DFT results

formula  symmetry  case  theory  remark  highest-frequency Γ mode without LO–TO splitting [1/cm]
nickel germanide  Pmmn, orthorhombic  in the NiSi lattice  DFT-r2SCAN  without LO-TO splitting  337